Task: estimate the RPBE//rev-vdW-DF2 result for N2* → 2 N* on CN-precovered Mo(110) (5.3 CN/nm²) (slab cell with a surface area of 1.12 nm²) (remark: the layer rearranges into a higher form than its reference, and a lower one may exist; any barrier to entering the layer is left out).
Answer: apparent activation barrier, referenced to the gas-phase reactant 0.96 eV

Q: What does rev-vdW-DF2 give for cleavage of iodine from surface-bound SiI3N(CH3)2, with SiI2N(CH3)2 and I both staying adsorbed, on Mo3Si(110) terminated by silicon (remark: this method missed its lab check; DFT didn't follow the whole path)?
A: The apparent activation barrier, referenced to the gas-phase reactant is -1.14 eV.